Simulation summary

compound; symmetry; system; theory; Wulff-shape surface energy Σγ_hkl A_hkl/ΣA_hkl [J m⁻²]; fractional area of the dominant set of symmetry-equivalent faces on the Wulff polyhedron [%]; flatness of the equilibrium crystal habit; elongation of the equilibrium crystal shape; sphericity of the equilibrium crystal shape; nanoparticle formation energy (size 5 nm) [eV atom⁻¹]
NdZnAsO; R-3m; -; PBEsol; 0.56; 75; 1.14; 1; 0.84; -1.696
Li₂EuTe₂; #164; face: (0 0 1); r2SCAN+rVV10; 0.40; 76; 1.25; 1; 0.84; -1.389